DFT results

With r2SCAN+rVV10, we obtain for monoclinic ordered Cs0.4Rb0.6H [C2/m] a field gradient Vzz (Cs) of -1.11 ×10²¹ V/m², a field gradient's asymmetry (Cs) of 0.08, a quadrupole coupling size (Cs) of 0.092 MHz and a highest NQR line (Cs) of 0.020 MHz.

With r²SCAN, we obtain for KBa2RhH8 [P-3m1] a field gradient Vzz (K) of -0.39 ×10²¹ V/m², a field gradient's asymmetry (K) of 0.00, a quadrupole coupling size (K) of 0.564 MHz, a highest NQR line (K) of 0.282 MHz, a field gradient Vzz (Ba) of 0.21 ×10²¹ V/m² and a field gradient's asymmetry (Ba) of 0.00.

Calculations on C15H14O5S [P-1] with r2SCAN+rVV10 yield a field gradient Vzz (S) of 8.46 ×10²¹ V/m², a field gradient's asymmetry (S) of 0.20, a quadrupole coupling size (S) of 14.2 MHz and a highest NQR line (S) of 7.15 MHz.

With r2SCAN+rVV10, we obtain for monoclinic Sn5GeCl12 [C2/m] a field gradient Vzz (Ge) of 1.91 ×10²¹ V/m², a field gradient's asymmetry (Ge) of 0.02, a quadrupole coupling size (Ge) of 9.03 MHz and a highest NQR line (Ge) of 1.51 MHz.

Calculations on Mg2RuSn [P63/mmc] with r²SCAN yield a field gradient Vzz (Mg) of -0.71 ×10²¹ V/m², a field gradient's asymmetry (Mg) of 0.00, a quadrupole coupling size (Mg) of 3.42 MHz, a highest NQR line (Mg) of 1.02 MHz, a field gradient Vzz (Ru) of -1.00 ×10²¹ V/m² and a field gradient's asymmetry (Ru) of 0.00.

With r²SCAN, we obtain for monoclinic RhSnSb [P2_1/c] a field gradient Vzz (Rh) of 7.58 ×10²¹ V/m², a field gradient's asymmetry (Rh) of 0.75, a field gradient Vzz (Sn) of -21.4 ×10²¹ V/m², a field gradient's asymmetry (Sn) of 0.25, a field gradient Vzz (Sb) of 17.5 ×10²¹ V/m² and a field gradient's asymmetry (Sb) of 0.84.

Calculations on Ga5As2PS3 [Pmm2] with r²SCAN yield a field gradient Vzz (As) of -1.99 ×10²¹ V/m², a field gradient's asymmetry (As) of 0.76, a quadrupole coupling size (As) of 14.9 MHz, a highest NQR line (As) of 8.16 MHz, a field gradient Vzz (P) of 0.40 ×10²¹ V/m² and a field gradient's asymmetry (P) of 0.23.

With r²SCAN, we obtain for orthorhombic Ba2RhPtIn6 [Immm] a field gradient Vzz (Ba) of 5.16 ×10²¹ V/m², a field gradient's asymmetry (Ba) of 0.19, a quadrupole coupling size (Ba) of 29.4 MHz, a highest NQR line (Ba) of 14.8 MHz, a field gradient Vzz (Rh) of -0.66 ×10²¹ V/m² and a field gradient's asymmetry (Rh) of 0.61.

Calculations on tetragonal La2Ag [I4/mmm] with r²SCAN yield a field gradient Vzz (La) of 2.19 ×10²¹ V/m², a field gradient's asymmetry (La) of 0.00, a quadrupole coupling size (La) of 10.9 MHz, a highest NQR line (La) of 2.34 MHz, a field gradient Vzz (Ag) of -3.98 ×10²¹ V/m² and a field gradient's asymmetry (Ag) of 0.00.

Calculations on tetragonal Y2CoRh [P4/mmm] with r²SCAN yield a field gradient Vzz (Rh) of -1.46 ×10²¹ V/m² and a field gradient's asymmetry (Rh) of 0.00.

With r²SCAN, we obtain for monoclinic V2NiPd8 [C2/m] a field gradient Vzz (V) of 0.89 ×10²¹ V/m², a field gradient's asymmetry (V) of 0.92, a quadrupole coupling size (V) of 1.12 MHz, a highest NQR line (V) of 0.219 MHz, a field gradient Vzz (Ni) of 4.03 ×10²¹ V/m² and a field gradient's asymmetry (Ni) of 0.08.

Calculations on tetragonal Mn2Co5SiB2 [P4/mbm] with r²SCAN yield a field gradient Vzz (B) of -0.24 ×10²¹ V/m², a field gradient's asymmetry (B) of 0.36, a quadrupole coupling size (B) of 0.234 MHz and a highest NQR line (B) of 0.120 MHz.

Calculations on YScNi2B2C2 [P4mm] with r²SCAN yield a field gradient Vzz (Y) of 5.15 ×10²¹ V/m², a field gradient's asymmetry (Y) of 0.00, a field gradient Vzz (Sc) of 0.47 ×10²¹ V/m², a field gradient's asymmetry (Sc) of 0.00, a quadrupole coupling size (Sc) of 2.49 MHz and a highest NQR line (Sc) of 0.533 MHz.

With r2SCAN+rVV10, we obtain for tetragonal Ba2Au3SnSb4 [P-4m2] a field gradient Vzz (Ba) of 1.80 ×10²¹ V/m², a field gradient's asymmetry (Ba) of 0.53, a quadrupole coupling size (Ba) of 10.3 MHz, a highest NQR line (Ba) of 5.37 MHz, a field gradient Vzz (Sn) of -19.6 ×10²¹ V/m² and a field gradient's asymmetry (Sn) of 0.00.

With r²SCAN, we obtain for orthorhombic ordered Ta0.5Nb0.5Pd3 [Pmm2] a field gradient Vzz (Ta) of 12.5 ×10²¹ V/m², a field gradient's asymmetry (Ta) of 0.11, a quadrupole coupling size (Ta) of 955 MHz, a highest NQR line (Ta) of 204 MHz, a field gradient Vzz (Nb) of 5.41 ×10²¹ V/m² and a field gradient's asymmetry (Nb) of 0.13.

With r2SCAN+rVV10, we obtain for tetragonal KNaHgTe2 [I-4m2] a field gradient Vzz (K) of 0.27 ×10²¹ V/m², a field gradient's asymmetry (K) of 0.00, a quadrupole coupling size (K) of 0.396 MHz, a highest NQR line (K) of 0.198 MHz, a field gradient Vzz (Na) of -0.31 ×10²¹ V/m² and a field gradient's asymmetry (Na) of 0.00.

With r2SCAN+rVV10, we obtain for BaPb2Cl6 [P-31m] a field gradient Vzz (Cl) of -5.56 ×10²¹ V/m², a field gradient's asymmetry (Cl) of 0.11, a quadrupole coupling size (Cl) of 11.0 MHz and a highest NQR line (Cl) of 5.51 MHz.

Calculations on NaCm(SeO4)2 [P-1] with r²SCAN yield a field gradient Vzz (Na) of 1.06 ×10²¹ V/m², a field gradient's asymmetry (Na) of 0.29, a quadrupole coupling size (Na) of 2.68 MHz and a highest NQR line (Na) of 1.36 MHz.

With r²SCAN, we obtain for Bi2InRhO6 [P21/c] a field gradient Vzz (Bi) of 13.5 ×10²¹ V/m², a field gradient's asymmetry (Bi) of 0.85, a quadrupole coupling size (Bi) of 138 MHz, a highest NQR line (Bi) of 21.5 MHz, a field gradient Vzz (In) of -7.07 ×10²¹ V/m² and a field gradient's asymmetry (In) of 0.68.

Calculations on hexagonal Y2CSb [P6_3/mmc] with r²SCAN yield a field gradient Vzz (Y) of 0.99 ×10²¹ V/m², a field gradient's asymmetry (Y) of 0.00, a field gradient Vzz (C) of 0.31 ×10²¹ V/m², a field gradient's asymmetry (C) of 0.00, a field gradient Vzz (Sb) of -32.5 ×10²¹ V/m² and a field gradient's asymmetry (Sb) of 0.00.

With r2SCAN+rVV10, we obtain for orthorhombic Na3BaAs2 [Immm] a field gradient Vzz (Ba) of 13.5 ×10²¹ V/m², a field gradient's asymmetry (Ba) of 0.45, a quadrupole coupling size (Ba) of 76.9 MHz and a highest NQR line (Ba) of 39.7 MHz.

With r2SCAN+rVV10, we obtain for orthorhombic Rb2AuTaTe4 [Fddd] a field gradient Vzz (Rb) of -2.09 ×10²¹ V/m², a field gradient's asymmetry (Rb) of 0.43, a quadrupole coupling size (Rb) of 6.76 MHz, a highest NQR line (Rb) of 3.48 MHz, a field gradient Vzz (Ta) of -5.90 ×10²¹ V/m² and a field gradient's asymmetry (Ta) of 0.83.

With r2SCAN+rVV10, we obtain for triclinic C13H5Cl4N2S [P-1] a field gradient Vzz (S) of 18.9 ×10²¹ V/m², a field gradient's asymmetry (S) of 0.51, a quadrupole coupling size (S) of 31.7 MHz and a highest NQR line (S) of 16.5 MHz.

With r²SCAN, we obtain for orthorhombic Tb2Ni2Sn [Immm] a field gradient Vzz (Ni) of 5.94 ×10²¹ V/m², a field gradient's asymmetry (Ni) of 0.59, a quadrupole coupling size (Ni) of 23.3 MHz, a highest NQR line (Ni) of 12.3 MHz, a field gradient Vzz (Sn) of 1.27 ×10²¹ V/m² and a field gradient's asymmetry (Sn) of 0.38.